Simulation summary

the gas-phase insertion BBr3 + SiHCl → BBr2SiHBrCl by ωB97X-D3(BJ) → internuclear distance R(B-Br) of the ruptured bond in the reaction product 3.33 Å, B-Br Mayer BO (cleaved bond, product) 0.04, length of the newly formed B–Si bond in the product 2.00 Å, BO_Mayer(B–Si) of the new bond in the product 0.90, length of the newly formed Si–Br bond in the product 2.21 Å, BO_Mayer(Si–Br) of the new bond in the product 1.16